Simulation summary

formula, case, theory, remark, "lg of the substrate-to-substrate uptake rate ratio, Mo(110) divided by SiO2, T = 150 °C", "lg of the substrate-to-substrate uptake rate ratio, Mo(110) divided by SiO2, T = 250 °C"
clean Mo(110) vs. amorphous SiO2 with 4.1 OH/nm², "initial uptake of bis(tert-butylimido)bis(dimethylamido)molybdenum after the inhibitor (dimethylamino)trimethylsilane (100 Pa; a layer with a one-molecule gap in each cell wherever it stays), precursor supplied at 10 Pa", transition-state theory on r²SCAN+rVV10 (no better than guessing on published processes), "this method missed its lab check on sticking probabilities; first steps on ideal surfaces, not a film's selectivity; one patch of a glass that a learned potential made; the slab has a lower form; this approach missed its lab check on selectivity; uptake on Mo(110) may be too high; uptake on SiO2 is rough", 2.8, 3.9